Calculated properties

Cl/Si(100)-(2×1) with Cl-Si-Si-Cl dimers, etch step (*Si)2(*SiCl)Si• + NF3(g) → (*Si)2(*SiCl)SiF + NF2(g) (the dangling bond taking F from NF3), computational cell spanning 1.18 nm² in the surface plane; transition-state theory on HSE06-D3(BJ)//r2SCAN+rVV10 with a ωB97M-V cluster correction (remark: r2SCAN+rVV10 missed its lab check on barriers; semilocal DFT tends to lower or remove radicals' barriers); decadic logarithm of the barrier-crossing frequency per vacant site in s⁻¹ from the gas at 1 Torr and 25 °C -1.7; decadic logarithm of the barrier-crossing frequency per vacant site in s⁻¹ from the gas at 1 Torr and 250 °C 0.2; decadic logarithm of the barrier-crossing frequency per vacant site in s⁻¹ from the gas at 1 Torr and 600 °C 1.5; log10 of the elementary-step rate constant in s⁻¹ from the adsorbed state at T = 25 °C 6.8
α-cristobalite SiO2(101) with 4.9 single silanols per nm², etch step (*O)3GeF + HCl(g) → (*O)2GeClF + *OH (HCl breaking the Ge-O back bond; Ge in place of the reacting Si atom), 1.63 nm² cell; transition-state theory on HSE06-D3(BJ)//r2SCAN+rVV10 (remark: r2SCAN+rVV10 missed its lab check on barriers); decadic logarithm of the barrier-crossing frequency per vacant site in s⁻¹ from the gas at 1 Torr and 25 °C -8.6; decadic logarithm of the barrier-crossing frequency per vacant site in s⁻¹ from the gas at 1 Torr and 250 °C -3.9; decadic logarithm of the barrier-crossing frequency per vacant site in s⁻¹ from the gas at 1 Torr and 600 °C -1.3; log10 of the elementary-step rate constant in s⁻¹ from the adsorbed state at T = 25 °C -3.6; log10 of the elementary-step rate constant in s⁻¹ from the adsorbed state at T = 250 °C 2.8; log10 of the elementary-step rate constant in s⁻¹ from the adsorbed state at T = 600 °C 6.2